Computed values

wurtzite AlN in P6₃mc, N self-interstitial next to the N self-interstitial, defect charge -1, electron spin 1/2, point symmetry ~C1 | r²SCAN on HSE06 geometries | N↑ − N↓ summed over all Al atoms 0.09 electrons | N↑ − N↓ summed over all N atoms 0.91 electrons
alpha-Al2O3 in R-3c, Ta on Al's site, charge -3, spin 1/2, about C1 symmetry | PBEsol on HSE06 geometries (remark: this charge is never the stable one) | N↑ − N↓ summed over all Al atoms 0.14 electrons | N↑ − N↓ summed over all O atoms 0.27 electrons | N↑ − N↓ summed over all Ta atoms 0.59 electrons